Computed values

PtWSi (P-62m), at 3 GPa by DFT-PBEsol -> volume per atom 14 A^3/atom